compound & symmetry & functional & result \\
\hline
Cl$_4$InKMg & P2$_1$/m & r²SCAN+rVV10 & abs(C$_Q$) for Mg 2.47 MHz; max. NQR freq. (Mg) 0.678 MHz; zz component of the In electric-field-gradient tensor in its principal axis system -1.63 ×10²¹ V/m²; asymmetry parameter of the electric field gradient at In 0.64; abs(C$_Q$) for In 30.5 MHz; max. NQR freq. (In) 4.91 MHz \\
AlGa$_4$Mg$_2$Sr & R-3m & r²SCAN & abs(C$_Q$) for Mg 2.26 MHz; max. NQR freq. (Mg) 0.679 MHz; zz component of the Al electric-field-gradient tensor in its principal axis system -2.63 ×10²¹ V/m²; asymmetry parameter of the electric field gradient at Al 0.00; abs(C$_Q$) for Al 9.31 MHz; max. NQR freq. (Al) 2.79 MHz \\
C$_{16}$H$_{15}$BrN$_2$OS$_2$ & P-1 & r²SCAN+rVV10 & abs(C$_Q$) for Br 551 MHz; max. NQR freq. (Br) 276 MHz \\
FNSr$_2$ & R-3m & r²SCAN & abs(C$_Q$) for N 0.624 MHz; max. NQR freq. (N) 0.468 MHz; zz component of the F electric-field-gradient tensor in its principal axis system -1.00 ×10²¹ V/m²; asymmetry parameter of the electric field gradient at F 0.00 \\